Simulation summary

compound & case & theory & remark & result \\
\hline
12.1 C atoms per nm² between two CsCl-type NiAl(110) crystals & listed from the bottom up, close-packed rows parallel & r2SCAN meta-GGA & an idealized interface & mean net atomic charge of interlayer C (Bader analysis) -0.92 e; min. C-Al interatomic distance, d$_{min}$ 1.95 Å; min. C-Ni interatomic distance, d$_{min}$ 1.89 Å \\
Cu/Cu via interface, fcc (111) on both sides, with 3 C atoms/nm² at the interface & listed from the bottom up, close-packed rows parallel, the two leads aligned & r2SCAN meta-GGA & an idealized interface & mean net atomic charge of interlayer C (Bader analysis) -0.61 e; min. C-Cu interatomic distance, d$_{min}$ 2.08 Å \\
the bcc Mo(110) / 12.5 C atoms per nm² / bcc Mo(110) junction & listed from the bottom up, close-packed rows parallel & r2SCAN meta-GGA & an idealized interface; a lower structure may exist & mean net atomic charge of interlayer C (Bader analysis) -1.48 e; min. C-Mo interatomic distance, d$_{min}$ 2.02 Å \\
12.3 C atoms per nm² between two MnP-type NiSi(010) crystals & listed from the bottom up, close-packed rows parallel & r2SCAN meta-GGA & an idealized interface; a lower structure may exist & mean net atomic charge of interlayer C (Bader analysis) -0.93 e; min. C-Si interatomic distance, d$_{min}$ 1.86 Å; min. C-Ni interatomic distance, d$_{min}$ 1.98 Å \\